{"compound": "Be4ZrTi", "space_group": "Immm", "method": "DFT-PBEsol", "bulk modulus B_0 [GPa]": 124}
{"compound": "Ti4Rh", "space_group": "R-3m", "method": "MACE-MPA-0 (machine-learned potential)", "bulk modulus B_0 [GPa]": 151}
{"compound": "RuW2AlN4", "space_group": "P3m1", "method": "PET-OMat-S (machine-learned potential)", "bulk modulus B_0 [GPa]": 230}
{"compound": "Zn3As2O8", "space_group": "P-1", "method": "DFT-PBEsol", "bulk modulus B_0 [GPa]": 75}
{"compound": "AgGa4AlTe8", "space_group": "P-42m", "method": "SevenNet-l3i5+D3(BJ) (machine-learned potential)", "bulk modulus B_0 [GPa]": 36}
{"compound": "Mg3ZnCd", "space_group": "Imm2", "method": "PET-OMat-S (machine-learned potential)", "bulk modulus B_0 [GPa]": 42}
{"compound": "Ag2SrSnCl6", "space_group": "R3", "method": "DFT-HSE06", "bulk modulus B_0 [GPa]": 22}
{"compound": "AgCuSn", "space_group": "P-6m2", "method": "SevenNet-0 (machine-learned potential)", "bulk modulus B_0 [GPa]": 71}
{"compound": "CaNiAlSi2", "space_group": "I-4m2", "method": "MACE-MPA-0 (machine-learned potential)", "bulk modulus B_0 [GPa]": 106}
{"compound": "KRb2TeF", "space_group": "P4/mmm", "method": "DFT-PBEsol", "bulk modulus B_0 [GPa]": 21}
{"compound": "In4BSb5", "space_group": "R3m", "method": "PET-OMat-S (machine-learned potential)", "bulk modulus B_0 [GPa]": 42}
{"compound": "WRh3", "space_group": "Pm-3m", "method": "PET-OMat-S (machine-learned potential)", "bulk modulus B_0 [GPa]": 276}